{"compound": "MgW", "space_group": "Cmmm", "method": "DFT-PBEsol", "near-Fermi-level density of states (DOS, window half-width ≈ 0.2 eV) [states/eV per atom]": 0.531}
{"compound": "CoTi", "space_group": "Pm-3m", "system": "ε_biax = +1.5% in the (001) plane", "method": "DFT (r2SCAN)", "near-Fermi-level density of states (DOS, window half-width ≈ 0.2 eV) [states/eV per atom]": 0.601, "mean Fermi velocity ⟨vF⟩ [10⁵ m/s]": 4.129, "spin polarisation of the electronic states near the Fermi level [%]": 64.56, "largest atomic spin magnetic moment [μB]": 1.405, "energy difference ΔE with respect to the unstrained lattice [meV atom⁻¹]": 5.090, "avg. in-plane stress (+ = tension) [GPa]": 4.396}
{"compound": "Hf3TiN4", "space_group": "Pm-3m", "system": "-1.5% biaxial strain in the (001) plane", "method": "optB88-vdW", "near-Fermi-level density of states (DOS, window half-width ≈ 0.2 eV) [states/eV per atom]": 0.378}
{"compound": "Au3Bi2Sn2", "space_group": "Cm", "system": "pressurized to 9 GPa", "method": "DFT-PBE", "near-Fermi-level density of states (DOS, window half-width ≈ 0.2 eV) [states/eV per atom]": 0.383}
{"compound": "BiSbZr6", "space_group": "P-6m2", "system": "keeping the Ti6BiSb lattice", "method": "DFT (LDA)", "near-Fermi-level density of states (DOS, window half-width ≈ 0.2 eV) [states/eV per atom]": 0.860}
{"compound": "CoCu2Ni", "space_group": "Cm", "system": "keeping the CoPt2Ni lattice", "method": "LDA (VWN)", "near-Fermi-level density of states (DOS, window half-width ≈ 0.2 eV) [states/eV per atom]": 1.130, "mean Fermi velocity ⟨vF⟩ [10⁵ m/s]": 2.277, "spin polarisation of the electronic states near the Fermi level [%]": -64.60, "largest atomic spin magnetic moment [μB]": 1.736}
{"compound": "Al2CuRh", "space_group": "P4mm", "method": "revTPSS", "near-Fermi-level density of states (DOS, window half-width ≈ 0.2 eV) [states/eV per atom]": 0.408, "mean Fermi velocity ⟨vF⟩ [10⁵ m/s]": 4.917}
{"compound": "SeTeZr", "space_group": "P3m1", "method": "PBE+D3(BJ)", "near-Fermi-level density of states (DOS, window half-width ≈ 0.2 eV) [states/eV per atom]": 0.258, "mean Fermi velocity ⟨vF⟩ [10⁵ m/s]": 4.216, "modulus of rigidity (Hill average) [GPa]": 23.86, "modulus of elasticity (Hill average) [GPa]": 57.49, "elastic constant C11 [GPa]": 82.56, "elastic constant C12 [GPa]": 16.52}
{"compound": "Al2Ir", "space_group": "P4/mmm", "system": "uniaxial strain ∥ [110]: +1.5%", "method": "RPBE", "near-Fermi-level density of states (DOS, window half-width ≈ 0.2 eV) [states/eV per atom]": 0.315, "mean Fermi velocity ⟨vF⟩ [10⁵ m/s]": 8.571, "energy difference ΔE with respect to the unstrained lattice [meV atom⁻¹]": 1.246, "uniaxial stress (tension positive) [GPa]": 1.539}
{"compound": "WReS4", "system": "sheet", "method": "DFT-PBEsol", "near-Fermi-level density of states (DOS, window half-width ≈ 0.2 eV) [states/eV per atom]": 0.489}
{"compound": "GeNiPtSi", "space_group": "P4mm", "system": "(010) biaxial strain, ε∥ = +4.5%, ε⊥ = 0", "method": "DFT-PBE", "near-Fermi-level density of states (DOS, window half-width ≈ 0.2 eV) [states/eV per atom]": 0.340, "energy difference ΔE with respect to the unstrained lattice [meV atom⁻¹]": 52.99, "avg. in-plane stress (+ = tension) [GPa]": 11.75}
{"compound": "Ag2Cd", "space_group": "I4/mmm", "system": "ε_biax = -1.5% in the (001) plane", "method": "DFT (r2SCAN)", "near-Fermi-level density of states (DOS, window half-width ≈ 0.2 eV) [states/eV per atom]": 0.277}
{"compound": "Pd4Si3V2", "space_group": "Amm2", "method": "r²SCAN+rVV10", "near-Fermi-level density of states (DOS, window half-width ≈ 0.2 eV) [states/eV per atom]": 0.417}
{"compound": "rock-salt SSc", "system": "ε_biax = -1.5% in the (110) plane", "method": "DFT-PBEsol", "near-Fermi-level density of states (DOS, window half-width ≈ 0.2 eV) [states/eV per atom]": 0.491, "mean Fermi velocity ⟨vF⟩ [10⁵ m/s]": 7.552, "energy difference ΔE with respect to the unstrained lattice [meV atom⁻¹]": 4.817, "avg. in-plane stress (+ = tension) [GPa]": -3.101}
{"compound": "MoNaO2", "space_group": "R-3m", "system": "ε_biax = +0.75% in the (11-20) plane", "method": "DFT-PBEsol", "near-Fermi-level density of states (DOS, window half-width ≈ 0.2 eV) [states/eV per atom]": 0.263, "mean Fermi velocity ⟨vF⟩ [10⁵ m/s]": 6.309, "energy difference ΔE with respect to the unstrained lattice [meV atom⁻¹]": 1.029, "avg. in-plane stress (+ = tension) [GPa]": 2.482}
{"compound": "B2 CoAl", "space_group": "Pm-3m", "system": "at 12 GPa", "method": "DFT-PBE", "near-Fermi-level density of states (DOS, window half-width ≈ 0.2 eV) [states/eV per atom]": 0.379, "mean Fermi velocity ⟨vF⟩ [10⁵ m/s]": 3.031}